Calculated properties

When the substitution equilibrium [ZrF(H₂O)₇]³⁺ + F⁻ ⇄ [ZrF₂(H₂O)₆]²⁺ + H₂O in aqueous medium is calculated with ωB97M-V/SMD//B3LYP-D4 with no outer waters (remark: this method missed its lab check; the method's mean absolute error on like measurements is 8.1 log units), the log10 of the association constant at 25 °C is 27.2 and the ΔrG° at 25 °C is -155.0 kJ mol⁻¹. We ran PBE0-D3(BJ)/SMD//B3LYP-D4 with 12 explicit outer waters on the reaction [Al(H₂O)₆]³⁺ + NO₂⁻ ⇌ [Al(NO₂)(H₂O)₅]²⁺ + H₂O in aqueous solution (ligand, in any protonation state: nitrite) (remark: the same calculation in ωB97M-V/SMD missed its lab check; the method's mean absolute error on like measurements is 2.2 log units) and found that its log10 of the association constant at 25 °C is 2.1. When the binding of the C₂H₃O₂⁻ anion to [Pt(H₂O)₄]²⁺ yielding [Pt(C₂H₃O₂)(H₂O)₃]⁺ + H₂O in water (ligand, in any protonation state: acetate) is calculated with ωB97M-V/SMD//B3LYP-D4 with 12 explicit outer waters plus a DLPNO-CCSD(T) correction found without them (remark: the same calculation in ωB97M-V/SMD missed its lab check; the method's mean absolute error on like measurements is 2.3 log units), the log10 of the association constant at 25 °C is 5.3. We ran DLPNO-CCSD(T)/CBS//B3LYP-D4 plus ωB97M-V/SMD solvation with no outer waters on the reaction [In(H₂O)₆]³⁺ + C₂H₂N₃⁻ ⇌ [In(C₂H₃N₃)(OH)(H₂O)₄]²⁺ + H₂O in aqueous solution (ligand, in any protonation state: 1,2,4-triazole) (remark: the same calculation in ωB97M-V/SMD missed its lab check; the method's mean absolute error on like measurements is 9.5 log units) and found that its log10 of the association constant at 25 °C is 16.7.